DFT results

Compound & Space group & Functional & Reflectance at 450 nm [%] & Reflectance at 550 nm [%] & Reflectance at 633 nm [%] & Reflectance at 650 nm [%] \\
\hline
Y2Zn3 & Immm & r2SCAN meta-GGA & 44 & 58 & 66 & 66 \\
Dy$_{2}$NiSn$_{6}$ intermetallic & Cmmm, orthorhombic & r2SCAN meta-GGA & 53 & 57 & 61 & 61 \\
AlZnCuY & F$\bar{4}$3m & r2SCAN meta-GGA & 53 & 61 & 56 & 53 \\
YMgGa & P-62m & r2SCAN meta-GGA & 57 & 61 & 60 & 61 \\
Sn$_{4}$Ga$_{3}$ZnBa$_{2}$ & P$\bar{4}$m2 & r2SCAN meta-GGA & 61 & 62 & 58 & 58 \\
Ni$_{2}$CaAs$_{2}$ & I4/mmm & r2SCAN meta-GGA & 37 & 51 & 49 & 48 \\
Al$_{3}$InZn$_{4}$La$_{2}$ & P$\bar{4}$m2 & r2SCAN meta-GGA & 59 & 58 & 57 & 57 \\
Sn$_{3}$AlBa & Cmcm & r2SCAN meta-GGA & 60 & 59 & 60 & 60 \\
Fe$_{3}$BaGe$_{2}$ & P6$_{3}$/mmc & r2SCAN meta-GGA & 41 & 46 & 51 & 51 \\
AlPt$_{9}$Hf$_{2}$ & P4/mmm & r2SCAN meta-GGA & 60 & 57 & 57 & 58 \\
WSc$_{2}$C$_{3}$ & Pbam & r2SCAN meta-GGA & 39 & 40 & 47 & 47 \\
Ni$_{2}$ZrSrAs$_{2}$ & P6$_{3}$/mmc & r2SCAN meta-GGA & 35 & 41 & 44 & 45 \\
manganese disilicide (MnSi$_{2}$) & P4/mmm & r2SCAN meta-GGA & 43 & 43 & 45 & 44 \\
Zn$_{6}$RhMg & P6/mmm & r2SCAN meta-GGA & 65 & 64 & 64 & 64 \\
Ga$_{6}$Au$_{2}$Ca & P4/mmm & r2SCAN meta-GGA & 81 & 82 & 82 & 83 \\
Al$_{5}$Ag$_{5}$Ba$_{2}$ & Pmmm & r2SCAN meta-GGA & 58 & 60 & 60 & 60 \\
IrFe$_{5}$ & Cmmm & r2SCAN meta-GGA & 51 & 56 & 58 & 58 \\
AlGa$_{5}$Ti$_{6}$ & C2/m & r2SCAN meta-GGA & 47 & 47 & 49 & 49 \\
Ag$_{3}$Li$_{4}$RbF$_{12}$ & Im$\bar{3}$ & r2SCAN meta-GGA & 13 & 11 & 11 & 11 \\
Cu$_{3}$PdLa$_{2}$Ge$_{4}$ & P$\bar{4}$m2 & r2SCAN meta-GGA & 49 & 52 & 49 & 49 \\
RhZn2In & I4/mmm & r2SCAN meta-GGA & 50 & 49 & 47 & 47 \\
Pt5AlSi & P4/mmm & r2SCAN meta-GGA & 61 & 58 & 61 & 62 \\
Rh$_{3}$Sb & Pm$\bar{3}$m & r2SCAN meta-GGA & 69 & 67 & 68 & 68 \\
BiSnIn$_{2}$ & P4/mmm & r²SCAN+rVV10 & 80 & 79 & 77 & 77 \\
Hf$_{4}$SiN$_{3}$ & P6$_{3}$/mmc & r2SCAN meta-GGA & 72 & 69 & 66 & 66 \\
Ta$_{2}$LaLi$_{2}$O$_{7}$ & I4/mmm & r2SCAN meta-GGA & 7 & 7 & 13 & 19 \\
CaRhN & P4/mmm & r2SCAN meta-GGA & 55 & 64 & 63 & 62 \\
Ru$_{2}$FeCr & P4/mmm & r2SCAN meta-GGA & 68 & 65 & 64 & 64 \\
Al$_{3}$AuCu$_{2}$Zr$_{3}$ & P$\bar{6}$2m & r2SCAN meta-GGA & 52 & 52 & 55 & 55 \\
SnPtSc$_{4}$O & Cmcm & r2SCAN meta-GGA & 43 & 47 & 49 & 48 \\
Pd$_{8}$TiGe$_{2}$ & C2/m & r2SCAN meta-GGA & 59 & 63 & 62 & 61 \\
Ba2Ag3Zn2 & C2/m & r2SCAN meta-GGA & 59 & 59 & 60 & 61 \\